{"compound": "tetragonal Al2 Be1 Se4", "space_group": "I-4, No. 82", "method": "DFT (PBEsol)", "Hill shear modulus [GPa]": 30.92, "Young's modulus E in the Hill approximation [GPa]": 76.67, "C11 [GPa]": 74.99, "C12 [GPa]": 38.95, "C13 [GPa]": 34.70, "C33 [GPa]": 75.78}
{"compound": "monoclinic Ba3 S2 Se4 Sr3", "space_group": "C2, No. 5", "method": "PET-OMAD-S (machine-learned potential)", "formation enthalpy [eV per atom]": -2.07}
{"compound": "tetragonal rubidium azide", "space_group": "I4/mcm, No. 140", "system": "same cell size and shape as KN3", "method": "hybrid DFT (HSE06)", "computed E_gap [eV]": 5.61}
{"compound": "Ti5Cu", "space_group": "Cmmm", "system": "on the lattice of V5Cu", "method": "optB88-vdW", "density of electronic states g(E) within roughly 0.2 eV on either side of the Fermi level [states/eV per atom]": 1.498}
{"compound": "trigonal Fe7 Pd2", "space_group": "P-31m, No. 162", "method": "HSEsol", "computed E_gap [eV]": 0.00}
{"compound": "PbRuTeO6", "space_group": "P312", "system": "at 10 GPa", "method": "hybrid DFT (HSE06)", "lowest zone-center optical phonon frequency (negative if imaginary) [1/cm]": 97.94}
{"compound": "trigonal N1 Ti1 W1", "space_group": "P31m, No. 157", "method": "DFT (PBEsol)", "C33 [GPa]": 482.3, "C44 [GPa]": 165.7, "isotropic Poisson ratio (VRH)": 0.264, "speed of sound (longitudinal, polycrystalline) [km/s]": 6.679, "transverse elastic wave velocity in the polycrystal [km/s]": 3.784, "Debye temperature from elastic constants [K]": 549.5}
{"compound": "hexagonal lanthanum scandate", "space_group": "P-6m2, No. 187", "system": "same cell size and shape as LaYO3", "method": "DFT (r2SCAN)", "nearest-neighbor distance averaged over all atoms [Å]": 2.309, "⟨d⟩ from the Sc site to its 6 NNs [Å]": 2.265}